Computed values

## CsBaI3 (space group Cmcm), (010) surface
r2SCAN+rVV10 results
surface energy: 0.23 J m-2

## I3Br (space group P-1), (110) surface
r2SCAN+rVV10 results
surface energy: 0.18 J m-2

## ZnSe (space group P6_3mc), (11-20) surface plane
r2SCAN+rVV10 results
surface energy: 0.55 J m-2
experiment: ZnSe (F-43m): surface energy 0.6 J/m² ((110) face, fracture energy, fracture experiments)

## Y5AuTe4 (space group I4/m), (100) surface plane
r2SCAN+rVV10 results
surface energy: 0.89 J m-2